First-principles data

HSE06 gives a LaPdIn2(001) slab [Cmcm, orthorhombic] (film 7.5 angstroms in thickness) an average DOS within approximately ±0.2 eV of the Fermi level of 0.650 states/eV per atom.
WC predicts that the (010) surface of TiTaW2 [Imm2] (9.0 Å film) has an average DOS within approximately ±0.2 eV of the Fermi level of 1.035 states/eV per atom.
HSE06 predicts that Mg2Pd2In3 [C2/m, monoclinic] has an average DOS within approximately ±0.2 eV of the Fermi level of 0.240 states/eV per atom.
BEEF-vdW gives a TaNb5Ru6(001) slab [Immm, orthorhombic] (film 12.6 angstroms in thickness) an average DOS within approximately ±0.2 eV of the Fermi level of 0.914 states/eV per atom.
PBEsol gives the (001) surface of MnNi2 [I41/amd] (16.2 Å film) an average DOS within approximately ±0.2 eV of the Fermi level of 0.985 states/eV per atom, a degree of spin polarisation around EF of 35.17 % and a largest local spin magnetic moment μ_spin of 3.675 μ_B.
r²SCAN+SOC gives TiAuAl [P-6m2, hexagonal] an average DOS within approximately ±0.2 eV of the Fermi level of 0.699 states/eV per atom and a mean carrier speed at the Fermi energy of 3.356 10⁵ m/s.
HSE06 gives a Ti5MoCu2(100) slab [I4/mmm, tetragonal] (film 6.7 angstroms in thickness) an average DOS within approximately ±0.2 eV of the Fermi level of 0.799 states/eV per atom.
PBEsol predicts that a NbV2C(010) slab [Cmcm, orthorhombic] (film 8.8 angstroms in thickness) has an average DOS within approximately ±0.2 eV of the Fermi level of 0.903 states/eV per atom.
TM gives the (001) surface of YPo [Fm-3m] (15.6 Å film) an average DOS within approximately ±0.2 eV of the Fermi level of 0.423 states/eV per atom.
WC predicts that a BaAuO2(11-20) slab [P6_3/mmc, hexagonal] (film 8.4 angstroms in thickness) (remark: doubtful: a missing or small moment may come from starting with too little spin, or none) has an average DOS within approximately ±0.2 eV of the Fermi level of 1.574 states/eV per atom.
PBEsol gives a Sr2Ag(010) slab [C2/m, monoclinic] (film 8.6 angstroms in thickness) an average DOS within approximately ±0.2 eV of the Fermi level of 0.804 states/eV per atom.
HSE06 predicts that CuAlGe [F-43m] has an average DOS within approximately ±0.2 eV of the Fermi level of 0.216 states/eV per atom and a mean carrier speed at the Fermi energy of 11.25 10⁵ m/s.